DFT results

Calculations on an O atom (bonded to 1 In and 2 Ga; 3.37 Å from the defect) at interstitial H (charge -1; as a hydroxyl; nearest metals Zn at 2.2 Å, Ga at 2.2 Å, Ga at 2.6 Å, Zn at 2.8 Å and In at 3.1 Å) in InGaZnO4 with an amorphous structure with DFT-r2SCAN (remark: such values missed their lab check; a learned potential made the glass; metals trap two of the electrons, and in HSE06 such forms are almost never as stable as charge +1; includes a lasting rearrangement of the glass) yield a C_Q (e²qQ/h) of ¹⁷O of 4.81 MHz and a quadrupolar asymmetry parameter ηQ of 0.59.

Calculations on an O atom (bonded to 2 In and 1 Ga; 2.77 Å from the defect) at an O vacancy holding one H (charge -1; as H on metal; the missing O was bonded to 3 In; nearest metals In at 1.5 Å, In at 2.2 Å, Ga at 2.5 Å, In at 2.7 Å and In at 3.5 Å) in amorphous 3:1:2 indium-gallium-zinc oxide with HSE06 on r2SCAN geometries (remark: such values missed their lab check; a learned potential made the glass; it may ionize in a larger cell; metals trap two of the electrons, and in HSE06 such forms are almost never as stable as charge +1; includes a lasting rearrangement of the glass) yield a C_Q (e²qQ/h) of ¹⁷O of 5.18 MHz.

Calculations on an O atom (bonded to 3 In and 1 Zn; 3.65 Å from the defect) at an O vacancy (charge +2; the missing O was bonded to 2 In, 1 Ga and 1 Zn; nearest metals Zn at 2.0 Å, In at 2.2 Å, Ga at 2.3 Å, In at 2.6 Å and Zn at 3.1 Å) in amorphous 4:2:3 indium-gallium-zinc oxide with DFT-r2SCAN (remark: such values missed their lab check; a learned potential made the glass) yield a C_Q (e²qQ/h) of ¹⁷O of 1.35 MHz and a quadrupolar asymmetry parameter ηQ of 0.85.